Computed values

[PBEsol] polar orthorhombic (Pca21) HfO2 with Si on 6.25% of the cation sites and uncompensated vacancies on 1.56% of the O sites, stress-free, one quasi-random Hf30Si2O63 cell (remark: not checked against measurements): Hill bulk modulus = 199 GPa, Hill shear modulus = 93 GPa
[r²SCAN] polar orthorhombic (Pca21) HfO2 with Ba on 3.12% of the cation sites and compensating vacancies on 1.56% of the O sites, (001) film at +2% biaxial strain, one quasi-random Hf31BaO63 cell, single domain, axis 1 the long one and 3 along the polarization as counted from fluorite (remark: not checked against measurements): piezoelectric constant d33,f of a clamped film (along its normal) = -7.08 pm/V